Simulation summary

Crystal	System	Theory	Remark	Result
one Zr atom on free-standing monolayer h-BN with a 21.8° tilt boundary of pentagons and heptagons, with N-N bonds	at the transition state for passing through	r²SCAN+rVV10	the highest hop lies on one face, not in the crossing	deformation energy of the sheet 1.05 eV
one V atom on free-standing monolayer 1H-WSe2 with two neighbouring Se vacancies in the upper face	at the transition state for passing through	r²SCAN+rVV10	-	deformation energy of the sheet 3.68 eV
single Ca atom on freestanding 1H-phase WSe$_2$ monolayer with both Se atoms removed from each of two neighbouring columns	at the saddle point for penetration through the sheet	r²SCAN+rVV10	an electronic state is unsure; the highest hop lies on one face, not in the crossing	deformation energy of the sheet 0.56 eV
isolated Ga atom on defective free-standing ML 1H-MoTe$_2$ (one V_Te, upper Te sublayer)	at the saddle point for penetration through the sheet	r²SCAN+rVV10	-	deformation energy of the sheet 2.79 eV
one Cl atom + pristine 1L-WSe$_2$ (1H phase, no substrate)	at the transition state for permeation	r²SCAN+rVV10	bonds of the sheet break open; new bonds form within the sheet	deformation energy of the sheet 6.67 eV; net spin moment 1 μB
Cd/1H-WS$_2$ free-standing monolayer with two adjacent top-face S monovacancies (one Cd atom)	at the saddle point for penetration through the sheet	r²SCAN+rVV10	-	deformation energy of the sheet 6.79 eV
single Sc atom on suspended single-layer InSe with one V_Se in the top face	at the saddle point for penetration through the sheet	r²SCAN+rVV10	-	deformation energy of the sheet 3.71 eV
one Sc atom on free-standing monolayer 1T-PtS2 with two S vacancies, one in each face and as close as they can be	at the transition state for passing through	r²SCAN+rVV10	-	deformation energy of the sheet 4.21 eV